1. K2NiTe2 (No. 71): derived from perturbation theory for the dielectric response (r²SCAN) maximum refractive index n over all polarization directions 3.20, mean Born effective charge Z* of nickel 0.03 e
2. RbAg4Te3 (No. 123), element: Rb: PET-MAD, harmonic (on a structure that the potential relaxed and DFT didn't) lowest Γ-point optical phonon frequency from a machine-learned potential (negative if imaginary) 34 1/cm, ML-potential frequency of the top Gamma-point phonon excluding the LO shift 129 1/cm, lowest vibrational wavenumber among modes that double the unit cell (machine-learned force field, negative when imaginary) 15 1/cm, largest imaginary phonon frequency from a machine-learning potential (given as negative, 0 if none) 0 1/cm, phonon ω_max (MLIP) 139 1/cm, average phonon frequency from a machine-learning interatomic potential 78 1/cm
3. PoS2 (No. 166): r²SCAN+D4 mean atomic volume 27 Å3/atom
4. KLiMoO4 (No. 9): r²SCAN formation energy -2.3 eV per atom
5. rutile SnO2, gap: HSE06, wavelength: 589, thickness: 500: r²SCAN with independent particles and HSE06's gap, at 589 nm refractive index n at 589 nm (below the direct band gap) 1.98, Δn at 589 nm (for hν < direct Eg) 0.074
6. (ClO2)SbF6 (Cmm2): r²SCAN+rVV10 theoretical band gap 2.8 eV
7. Li2UO4 (No. 12), temperature: 300: r²SCAN phonon mean free path at 50% cumulative lattice thermal conductivity at 300 K (BTE, r2SCAN) 47.8 nm
8. Mg2PdPt (No. 123): r²SCAN mass per unit volume 9.35 g cm⁻³, formation energy ΔEcp relative to the most competing phases 9 meV atom⁻¹, atomization energy per atom 4.12 eV per atom, electronic density of states at the Fermi level N(EF) 0.22 per eV per atom
9. LiSr2Ge3 (P6/mmm): r²SCAN mass per unit volume 4.44 g cm⁻³, formation energy ΔEcp relative to the most competing phases 27 meV atom⁻¹, atomization energy per atom 3.42 eV per atom, electronic density of states at the Fermi level N(EF) 0.37 per eV per atom
10. CsCl-type MgO: a calculation of effective masses (r²SCAN on HSE06's structure, without spin-orbit coupling) effective hole mass mh* along the direction of smallest mass 1.12 m₀, effective hole mass mh* along the direction of largest mass 1.12 m₀, energy separation between the highest and second-highest valence bands at the VBM k-point 3.00 eV, smallest splitting between the lowest and next conduction bands near the conduction band minimum 5.00 eV, smallest energy separation to the next band among states near the valence band maximum 3.00 eV
11. NbPdPt (No. 44): r²SCAN magnetization M 0.0 μB/atom
12. InBr3 (No. 12): HSE theoretical band gap 3.7 eV
13. AgTaO3 (No. 9): HSE theoretical band gap 3.3 eV
14. LiAgGa2 (No. 225): r²SCAN formation energy -0.1 eV per atom
15. (H3O)H2OF (No. 11): r²SCAN+rVV10 formation energy -1.2 eV per atom
16. Ba2AlSi3 (No. 187): anisotropic Eliashberg theory in PBEsol Tc (aniso. Eliashberg) 7.8 K